Simulation summary

[r2SCAN+rVV10] InLaPbCl6 in P-31c: computed smallest direct gap = 3.47 eV, computed Eg (with SOC) = 3.03 eV
[HSE] ZnCoCm2O6 in R-3: computed smallest direct gap = 2.67 eV, computed Eg (with SOC) = 2.14 eV
[HSE] Ba3CdIrO6 in R-3c: computed smallest direct gap = 1.45 eV
[HSE] ordered CdTe0.75Se0.25 in R3m: computed smallest direct gap = 1.19 eV, computed Eg (with SOC) = 0.90 eV, computed direct gap Eg,dir with spin-orbit coupling included = 0.90 eV
[r2SCAN+U] Mn3TeO8 in Cmc21: computed smallest direct gap = 1.41 eV, computed Eg (with SOC) = 1.40 eV
[r²SCAN] MoCeSrN4 in P21/m: computed smallest direct gap = 1.30 eV
[HSE] C12H8Cl2N2O5 in P-1: computed smallest direct gap = 2.46 eV, computed Eg (with SOC) = 2.44 eV
[HSE] Na2C2 in Immm: computed smallest direct gap = 4.81 eV, computed Eg (with SOC) = 4.78 eV
[HSE] ScLiP2S6 in P-31c: computed smallest direct gap = 3.18 eV, computed Eg (with SOC) = 3.05 eV
[r2SCAN+rVV10] C5H5N3OS in P21/c: computed smallest direct gap = 3.28 eV
[HSE] Ba3Ti2VO9 in C2/m: computed smallest direct gap = 2.34 eV
[HSE] CsKPdBr4 in Pmmm: computed smallest direct gap = 2.63 eV, computed Eg (with SOC) = 2.54 eV
[r2SCAN+rVV10] ordered Cs0.5Na0.5TlI2 in P2/m: computed smallest direct gap = 2.92 eV, computed Eg (with SOC) = 2.56 eV
[HSE] Ca4Sb6O19 in I23: computed smallest direct gap = 4.24 eV, computed Eg (with SOC) = 4.22 eV, computed direct gap Eg,dir with spin-orbit coupling included = 4.24 eV
[r²SCAN] ZrK2F6 in Cmcm: computed smallest direct gap = 6.68 eV
[HSE] PuNaBr6 in R-3: computed smallest direct gap = 1.45 eV
[HSE] C10H12CdCl2CuN4O7 in P-1: computed smallest direct gap = 3.57 eV
[r2SCAN+rVV10] C2H8AsNO3 in P21: computed smallest direct gap = 4.41 eV
[HSE] Li3Fe(CO3)(PO4) in P21/m: computed smallest direct gap = 4.22 eV
[HSE] W2AgLaO8 in P-1: computed smallest direct gap = 3.47 eV, computed Eg (with SOC) = 3.10 eV, computed direct gap Eg,dir with spin-orbit coupling included = 3.43 eV
[HSE] Ho2SiI2 in R-3m (remark: 4f levels left out): computed smallest direct gap = 0.83 eV
[HSE] CsP in P212121: computed smallest direct gap = 1.51 eV, computed Eg (with SOC) = 1.51 eV
[HSE] ScLu15O24 in C2: computed smallest direct gap = 5.42 eV, computed Eg (with SOC) = 5.39 eV, computed direct gap Eg,dir with spin-orbit coupling included = 5.39 eV
[HSE] C13H10AgF3N4O3S in P-1: computed smallest direct gap = 2.71 eV, computed Eg (with SOC) = 2.68 eV
[HSE] CdHg2CaF8 in I-4m2: computed smallest direct gap = 4.07 eV, computed Eg (with SOC) = 3.92 eV, computed direct gap Eg,dir with spin-orbit coupling included = 3.92 eV
[HSE] Bi2Se3O10 in C2/c: computed smallest direct gap = 5.11 eV, computed Eg (with SOC) = 4.51 eV, computed direct gap Eg,dir with spin-orbit coupling included = 4.58 eV
[HSE] C10H16O10Zn in P-1: computed smallest direct gap = 4.25 eV, computed Eg (with SOC) = 4.18 eV
[HSE] FrP3O8 in P-3: computed smallest direct gap = 7.02 eV, computed Eg (with SOC) = 6.85 eV, computed direct gap Eg,dir with spin-orbit coupling included = 7.01 eV
[HSE] MgCa3Te4 in Cmmm: computed smallest direct gap = 2.40 eV, computed Eg (with SOC) = 1.93 eV, computed direct gap Eg,dir with spin-orbit coupling included = 2.10 eV
[HSE] NpRbI4 in P-1: computed smallest direct gap = 2.78 eV
[HSE] Cs2KRhH6 in Fm-3m: computed smallest direct gap = 4.15 eV, computed Eg (with SOC) = 3.98 eV, computed direct gap Eg,dir with spin-orbit coupling included = 4.05 eV
[HSE] TlAgCd2Cl8 in P2/m: computed smallest direct gap = 1.80 eV, computed Eg (with SOC) = 1.65 eV, computed direct gap Eg,dir with spin-orbit coupling included = 1.79 eV